Calculated properties

We ran PBE on TlBS3 (P21/c, no. 14) and found that its crystallographic density Dx is 4.42 g/cc, its ΔE vs. competing phases is 8 meV/atom and its atomization energy per atom is 3.87 eV/atom.